## ZnHfSiO4F2 (space group Pna21)
r2SCAN meta-GGA results
ΔH_f: -3.11 eV per atom

## Bi2Sb2Te7 (space group R-3m)
r2SCAN+D4 results
ΔH_f: -0.13 eV per atom

## Ir16ZnSr7O48 (space group Cm, monoclinic)
r2SCAN meta-GGA results
ΔH_f: -1.32 eV per atom

## VLiO3 (space group C2/c, monoclinic)
r2SCAN+U results
ΔH_f: -2.42 eV per atom

## TaCr7GaZn23N32 (space group Cm, monoclinic)
r2SCAN meta-GGA results
ΔH_f: -0.32 eV per atom

## MgS (space group P4/m)
r2SCAN meta-GGA results
ΔH_f: -1.63 eV per atom
measured: MgS (Fm-3m): formation enthalpy -351.6 kJ/mol (298 K)

## NaGaTe2 (space group I-42d)
r2SCAN+rVV10 results
ΔH_f: -0.69 eV per atom

## LiHTeO4 (space group Pc, monoclinic)
r2SCAN+D4 results
ΔH_f: -1.34 eV per atom